Crystal, Symmetry, Case, Theory, Remark, Density of electronic states g(E) within roughly 0.4 eV on either side of the Fermi level [states/eV per atom]
NbW₃S₈, P-6m2, at p = 0.5 GPa, PBE+D3(BJ), doubtful, 0.186